{"formula": "H interstitial in amorphous In-Sb-O (In:Sb = 5:1)", "case": "site-averaged value", "xc": "HSE06 (relaxed in HSE06)", "remark": "a learned potential made the glass; not checked against measurements; only 4 of 12 sites gave a value; a larger cell would probably lower r2SCAN's barrier at most sites", "lowest Eb, metal-bound H → OH, single hop, charge -1 [eV]": 0.73}